{"formula": "amorphous InGaZnO4", "case": "O atom (bonded to 2 Ga and 1 Zn; 3.63 Å from the defect) at interstitial H (charge -1; as a hydroxyl; nearest metals Zn at 2.4 Å, Zn at 2.5 Å, Zn at 2.6 Å, In at 2.6 Å and Ga at 2.8 Å)", "xc": "HSE06 on r2SCAN geometries", "remark": "such values missed their lab check; a learned potential made the glass; it may ionize in a larger cell; metals trap two of the electrons, and in HSE06 such forms are almost never as stable as charge +1", "¹⁷O quadrupolar coupling constant C_Q [MHz]": 4.52}